With optB88-vdW//rev-vdW-DF2, we obtain for Co(CO)3(NO)* → Co(CO)3* + NO* on the Co/Si-terminated CoSi(100) surface with 20.5 preadsorbed Co atoms/nm² (simulation cell of 1.17 nm² in the surface plane) (remark: the same calculation in rev-vdW-DF2 missed its lab check on clean surfaces' barriers) an ETS − E(gas-phase reactant) of -3.41 eV.
With r2SCAN+rVV10//rev-vdW-DF2, we obtain for the bond-breaking step CH3CH2I* → CH2CH2I* + hydrogen adatom on ruthenium (0001) with a preadsorbed CH2CHCH2 density of 2.9 nm⁻² (simulation cell of 1.02 nm² in the surface plane) (remark: the same calculation in rev-vdW-DF2 missed its lab check on clean surfaces' barriers; any barrier to entering the layer is left out) an ETS − E(gas-phase reactant) of -0.44 eV.
With r2SCAN+rVV10//rev-vdW-DF2, we obtain for the reaction RuF5* → RuF4* + F* on Ru/Si-terminated CsCl-type RuSi(110) precovered with 3.1 N(CH3)2 per nm² (0.97 nm² cell) (remark: the same calculation in rev-vdW-DF2 missed its lab check on clean surfaces' barriers; the saddle has no imaginary mode on a rigid slab) an ETS − E(gas-phase reactant) of -4.53 eV.
Calculations on the reaction Mo(N(CH3)2)4* → Mo(CH3NCH2)(N(CH3)2)3* + H* on Si-terminated tetragonal MoSi2(112) precovered with 4.8 I per nm² (simulation cell of 1.65 nm² in the surface plane) with r2SCAN+rVV10//rev-vdW-DF2 (remark: the same calculation in rev-vdW-DF2 missed its lab check on clean surfaces' barriers; the layer rearranges into a higher form than its reference, and a lower one may exist; any barrier to entering the layer is left out) yield an ETS − E(gas-phase reactant) of -0.50 eV.
With RPBE//rev-vdW-DF2, we obtain for H abstraction from CH3CH(CH3)OH* forming CH3CH(CH3)O* and H* on Mo(110) functionalized with 2.3 acac per nm² (1.75 nm² cell, acac: acetylacetonate) (remark: the layer has a lower arrangement that the search missed; any barrier to entering the layer is left out) an ETS − E(gas-phase reactant) of 0.94 eV.
Calculations on the reaction Rh(CH2CHCH2)(CO)2* → Rh(CH2CCH2)(CO)2* + H* on Si-terminated MnP-type RhSi(011) (axes b < a < c) precovered with 20.2 Rh per nm² (1.58 nm² cell) with rev-vdW-DF2 (remark: this method missed its lab check on clean surfaces' barriers; the surface itself rearranges) yield an ETS − E(gas-phase reactant) of -3.67 eV and a change in transition-state energy from the clean surface, with both energies relative to the gas of -2.65 eV.
With r2SCAN+rVV10//rev-vdW-DF2, we obtain for the bond-breaking step Ir(CH2CHCH2)(CO)3* → Ir(CH2CCH2)(CO)3* + hydrogen adatom on iridium (111) with a preadsorbed CH2CHCH2 density of 3.1 nm⁻² (simulation cell of 1.61 nm² in the surface plane) (remark: the same calculation in rev-vdW-DF2 missed its lab check on clean surfaces' barriers; the barrier may be far too high, as the path may not begin at the reactant's lowest pose) an ETS − E(gas-phase reactant) of -3.38 eV and a change in transition-state energy from the clean surface, with both energies relative to the gas of 0.78 eV.
With rev-vdW-DF2, we obtain for the reaction Ti(CH3CH(CH3)O)4* → Ti(CH3CH(CH3)O)3(CH3C(CH3)O)* + H* on Si-terminated C54-TiSi2(111) precovered with 13.2 H per nm² (simulation cell of 1.82 nm² in the surface plane) (remark: this method missed its lab check on clean surfaces' barriers; the layer has a lower arrangement that the search missed; the surface itself rearranges; the layer rearranges into a higher form than its reference, and a lower one may exist; the search may have missed a lower arrangement of the layer; may include a further rebuilding of the surface) an ETS − E(gas-phase reactant) of -0.24 eV and a change in transition-state energy from the clean surface, with both energies relative to the gas of 0.53 eV.
Calculations on the reaction AlI3* → AlI2* + I* on Al-terminated θ-CuAl2(001) precovered with 2.2 acac per nm² (1.83 nm² cell, acac: acetylacetonate) with RPBE//rev-vdW-DF2 (remark: the layer has a lower arrangement that the search missed; the surface itself rearranges; the layer rearranges into a higher form than its reference, and a lower one may exist; the top lies below the separated reactants or products) yield an ETS − E(gas-phase reactant) of 0.56 eV.
Calculations on the reaction Co(EtCp)2* → Co(cyclo[C(CHCH3)CHCHCHCH])(EtCp)* + H* on Si-terminated CoSi2(111) precovered with 4.7 I per nm² (1.49 nm² cell) with r2SCAN+rVV10//rev-vdW-DF2 (remark: the same calculation in rev-vdW-DF2 missed its lab check on clean surfaces' barriers) yield an ETS − E(gas-phase reactant) of -0.25 eV and a change in transition-state energy from the clean surface, with both energies relative to the gas of 0.37 eV.
Calculations on the reaction Al(C2H5)2(EtCp)* → Al(C2H5)2* + (EtCp)* on Al-terminated Ni2Al3(10-11) with rev-vdW-DF2 (remark: this method missed its lab check) yield an ETS − E(gas-phase reactant) of -2.12 eV.
Calculations on the reaction Rh(Me-amd)(CO)2* → Rh(CO)2* + Me-amd* on Rh(111) precovered with 23.5 B per nm² (1.57 nm² cell, Me-amd: N,N'-dimethylacetamidinate) with rev-vdW-DF2 (remark: this method missed its lab check on clean surfaces' barriers; the layer has a lower arrangement that the search missed; the surface itself rearranges; the search may have missed a lower arrangement of the layer; DFT didn't follow the whole path) yield an ETS − E(gas-phase reactant) of -2.31 eV.
Calculations on the Al(CH3)2Cl* → Al(CH3)Cl* + CH3* step on a mixed Al/Co-terminated CoAl(110) slab carrying 6.6 co-adsorbed Cl per nm² (simulation cell of 0.91 nm² in the surface plane) with rev-vdW-DF2 (remark: this method missed its lab check on clean surfaces' barriers; the program warned about an electronic state; the layer rearranges into a higher form than its reference, and a lower one may exist; any barrier to entering the layer is left out) yield an ETS − E(gas-phase reactant) of -0.02 eV.
With r2SCAN+rVV10//rev-vdW-DF2, we obtain for the reaction AlH3(N(CH3)3)* → AlH3* + N(CH3)3* on Al/Sc-terminated Al3Sc(111) precovered with 2.5 Me-amd per nm² (2.03 nm² cell, Me-amd: N,N'-dimethylacetamidinate) (remark: the same calculation in rev-vdW-DF2 missed its lab check on clean surfaces' barriers; the layer rearranges into a higher form than its reference, and a lower one may exist; only an estimate, as no saddle converged) an ETS − E(gas-phase reactant) of -0.51 eV.
With RPBE//rev-vdW-DF2, we obtain for the reaction SiH3N(CH3)2* → SiH2N(CH3)2* + H* on Si-terminated Mo3Si(110) precovered with 17.7 Mo per nm² (1.35 nm² cell) (remark: the saddle is mainly another motion than the bond's breaking) an ETS − E(gas-phase reactant) of -1.93 eV and a change in transition-state energy from the clean surface, with both energies relative to the gas of -0.96 eV.
Calculations on scission of surface-bound Ti(CH3)Cl3 into surface-bound TiCl3 and CH3 on the Si/Ti termination of Ti5Si3(0001) with optB88-vdW//rev-vdW-DF2 (remark: the same calculation in rev-vdW-DF2 missed its lab check; a stray imaginary mode, so a lower structure may lie near; the program warned about an electronic state; it probably has a faster way to split) yield an ETS − E(gas-phase reactant) of -2.58 eV.